In3GaAs4 [R3m], +1.6% biaxial strain in the (0001) plane by r²SCAN => strain energy per atom 5.241 meV atom⁻¹, mean biaxial stress (tension positive) 1.896 GPa
WMoSe₄ [P6̄m2], +1.5% (0001) biaxial strain by DFT-LDA => strain energy per atom 6.003 meV atom⁻¹, mean biaxial stress (tension positive) 3.434 GPa
disilver sulfide (Ag₂S) [Cmcm], +1.2% (100) biaxial strain by MACE-MPA-0 (machine-learned potential) (remark: doubtful: it relaxed to a cell whose proportions differ from the given one's by over 8%) => strain energy per atom 0.387 meV atom⁻¹, mean biaxial stress (tension positive) 0.219 GPa
Sn3Ge5 [P3m1], +1% biaxial strain in the (0001) plane by vdW-DF-cx => strain energy per atom 1.954 meV atom⁻¹, mean biaxial stress (tension positive) 1.150 GPa
Cs2AgYCl6 [Fm-3m], +2% biaxial strain in the (001) plane, other dimensions held by SevenNet-l3i5 (machine-learned potential) => strain energy per atom 3.515 meV atom⁻¹, mean biaxial stress (tension positive) 0.810 GPa
delafossite ScCuO2 [R-3m], +2.25% shear strain between [11-20] and [1-100] by PBEsol+D3(BJ)-ATM => strain energy per atom 1.458 meV atom⁻¹, shear stress τ 1.687 GPa
TlInS2-III [P63/mmc], +1% biaxial strain in the (11-20) plane by MACE-MPA-0 (machine-learned potential) => strain energy per atom 1.140 meV atom⁻¹, mean biaxial stress (tension positive) 0.729 GPa
HfTiN [Cmmm], +1.5% (001) biaxial strain by PET-MAD-S 1.6 (machine-learned potential) => strain energy per atom 7.622 meV atom⁻¹, mean biaxial stress (tension positive) 5.706 GPa
InGa₂Al₅N₈ [P4̄2m], -1% (001) biaxial strain by PET-OMat-S (machine-learned potential) => strain energy per atom 1.956 meV atom⁻¹, mean biaxial stress (tension positive) -2.701 GPa
HfMgZn₄ [Pmma], (001) in-plane biaxial strain of +1.5%, no out-of-plane cell relaxation by PET-MAD-S 1.6 (machine-learned potential) => strain energy per atom 4.554 meV atom⁻¹, mean biaxial stress (tension positive) 2.940 GPa
VW₃ [Cmmm], (010) in-plane biaxial strain of +2.4%, no out-of-plane cell relaxation by PET-OMAD-S (machine-learned potential) => strain energy per atom 30.10 meV atom⁻¹, mean biaxial stress (tension positive) 12.65 GPa
La3NbO7 [Cmcm], -3.6% biaxial strain in the (001) plane by PET-OMat-S (machine-learned potential) => strain energy per atom 30.07 meV atom⁻¹, mean biaxial stress (tension positive) -9.173 GPa
tungstyl chloride (WO₂Cl₂) [Pmc2₁], -1% [100] uniaxial strain by rev-vdW-DF2 => strain energy per atom 0.395 meV atom⁻¹, uniaxial stress (tension positive) -0.282 GPa
Bi₅SbSe₂Te₇ [P3m1], (0001) in-plane biaxial strain of +1%, no out-of-plane cell relaxation by GFN1-xTB (tight binding) => strain energy per atom 1.865 meV atom⁻¹, mean biaxial stress (tension positive) 1.003 GPa
Ag3In [P-3m1], -1.2% biaxial strain in the (0001) plane by PET-OMat-S (machine-learned potential) => strain energy per atom 2.756 meV atom⁻¹, mean biaxial stress (tension positive) -1.830 GPa
rhombohedral tetraaluminium tricarbide, +3% (0001) biaxial strain by PET-OMAD-S (machine-learned potential) => strain energy per atom 25.19 meV atom⁻¹, mean biaxial stress (tension positive) 11.03 GPa